Simulation summary

Q: What does rev-vdW-DF2//r²SCAN+rVV10 give for the reaction Hf(acac)2* + 2 Cl* → Hf vacancy + HfCl2(acac)2(g) at a top Hf atom (originally bonded to 4 O and 3 Cl) on chlorinated m-HfO2(-111) with 9.2 Cl/nm² (cell area 1.31 nm²) (remark: not checked against measurements; includes the strain of a crowded layer; may include a rearrangement of the surface)?
A: The etch product desorption energy is 1.52 eV.

Q: What does rev-vdW-DF2//r²SCAN+rVV10 give for the reaction AlCl3(CO)2* + 3 H* (on O) → Al vacancy holding 3 H + AlCl3(CO)2(g) at a top Al atom (originally bonded to 3 O) on uncovered amorphous Al2O3 surface (cell area 1.11 nm²) (remark: not checked against measurements; a state may be metastable; one patch of a glass that a learned potential made)?
A: The etch product desorption energy is 2.07 eV.